Compound, Symmetry, System, Theory, Remark, ΔE_sub [eV]
CsRbMgSn, Amm2, "Sb substituting for Sn (site 1 of 2), 1 in 8", TM, doubtful: it includes the strain energy of another functional's geometry, -0.74
Ru6Hf2B, #225, "Ga_B center, 1-in-4 replacement", MACE-MPA-0 (machine-learned potential), -, 3.49
Co4RuSi5, #123, "Cu_Co center (next to 5 Co, 1 Ru and 8 Si), 1-in-16 replacement", PET-OMat-S (machine-learned potential), -, 1.63
Cd2RbCsSb2, #164, "Bi_Sb center, 1-in-8 replacement", r2SCAN, -, 0.33
Ru2Al3, I4/mmm, "As substituting for Al (next to 9 Al and 5 Ru), 1 in 27", vdW-DF-cx, doubtful: it includes the strain energy of another functional's geometry, 0.38
LiNbO3-type ZnGeO3, R3c, "Al substituting for Zn, 1 in 8", LDA, doubtful: it includes the strain energy of another functional's geometry, -2.59
α-V2O5, Pmmn, "Se substituting for O (1-fold site), 1 in 20", HSE06, doubtful: it includes the strain energy of another functional's geometry, 2.94
PdAu4In2, Cmmm, "Cd substituting for In, 1 in 8", MS-B86bl, doubtful: it includes the strain energy of another functional's geometry, 0.12
Lu3TaO7, C2221, "Pb substituting for Lu (7-fold site), 1 in 12", r²SCAN+rVV10, -, 7.77
Al5Rh4Ru, #123, "Pd_Ru center, 1-in-4 replacement", PBEsol, -, -0.58
Zn6SSe5, #25, "Te_Se center (site 2 of 3), 1-in-10 replacement", TM, doubtful: it includes the strain energy of another functional's geometry, 0.67
Al6GaYN8, #111, "Sc_Y center, 1-in-4 replacement", HSE06, doubtful: it includes the strain energy of another functional's geometry, -1.36
Nb4WMo3, P4/mmm, "Cr substituting for Mo (site 1 of 2), 1 in 12", PET-OMat-S (machine-learned potential), -, 0.47
Fe11Si5, #221, "Os_Fe center (next to 3 Fe and 5 Si), 1-in-22 replacement", PBEsol, -, 0.74
PdZrSi, #62, "Sc_Zr center, 1-in-8 replacement", r2SCAN, -, 0.14
W4VCN4, #156, "F_N center (site 4 of 4), 1-in-16 replacement", PET-MAD-S 1.6 (machine-learned potential), -, 1.08
RhTaSi, #62, "substitutional vanadium on the Ta site, 1-in-8 replacement", MACE-MPA-0 (machine-learned potential), -, 0.48
SnGe3, #8, "P_Ge center (site 4 of 12), 1-in-36 replacement", r²SCAN+SOC, doubtful: it includes the strain energy of another functional's geometry, 0.66
Se2S, #4, "Cl_Se center (site 2 of 2), 1-in-24 replacement", r²SCAN+rVV10, doubtful: it includes the strain energy of another functional's geometry, 0.57
AgBiSBr2, Cmcm, "As substituting for S, 1 in 6", r2SCAN, doubtful: it includes the strain energy of another functional's geometry, 1.29
Ba3ScTi2O9, P-3m1, "Bi substituting for Ti, 1 in 4", PBEsol, -, 5.86
Pb3Sr5F, #69, "In_Pb center (9-fold site), 1-in-12 replacement", HSE06, -, 0.45
Zn4PdHf, #191, "Li_Zn center, 1-in-24 replacement", PBEsol, -, 0.23
CuBa2O3, #71, "As_Cu center, 1-in-5 replacement", AM05, doubtful: it includes the strain energy of another functional's geometry, -0.40